Calculated properties

Formula  System  Method  Remark  Bader charge on N in the ground state [e]  N Bader charge (core-hole state, incl. hole charge) [e]
β-Si3N4(0001) with 6.0 NH2 and 6.0 NH per nm²  surface N atom (bonded to H and Si, and to Si of the adsorbate; level with the adsorbate-free surface's top heavy atom) beside the adsorbed product of the step N-H* + N-SiCl3* → (N)2SiCl2* + HCl (earlier: SiCl4 binds at N-H and loses Cl as HCl), coverage 0.67 per nm²  r2SCAN on r2SCAN+rVV10 geometries  the product may have lower forms  -1.97  -1.55